First-principles data

1. Ge₂PbTe₃ (No. 8): PBEsol average volume per atom 29 A^3/atom
2. O₂SSrZr (No. 99): SevenNet-l3i5 (machine-learned potential) average volume per atom 19 A^3/atom
3. Ba₅In (No. 123), (100) biaxial strain, ε = +1.2%: HSE06 average volume per atom 59 A^3/atom
4. SnGe2Se6 (C2/c): AM05 average volume per atom 29 A^3/atom